Calculated properties

With PBEsol on r²SCAN+rVV10 geometries, we obtain for N in place of O at the 180° domain wall on (010) in polar orthorhombic (Pca21) Hf0.5Zr0.5O2 (with the tetragonal pattern kept and the polar layers in register, cations ordered in planes that alternate along c, at -2% biaxial strain across the polar axis, charge -1, defect at (0.25, 0.75, 0.25) of the non-polar parent's cell, 3-fold O site, one defect per 53 Å² of wall) (remark: not checked against measurements; uncorrected for its images' field, which can attract the wall) a size of its energy difference between the two domains of 0.053 eV.